Computed values

Ta at the Mo(110)/Ti(0001) coincidence interface, most stable site, 1 solute atom per 1.05 nm² of interface area, commensurate at 15:14 surface cells, rotation 0.4°, ε(Ti) = 1.4% and -0.6% by DFT (r2SCAN) (remark: an idealized interface, with no sites tried inside the Ti; the partner has distorted) => solute-to-nearest-Mo distance for the Ta solute 2.72 Å, Hirshfeld magnetic moment of the Ta solute 0.00 μB, V_Vor(Ta solute) 15.9 Å^3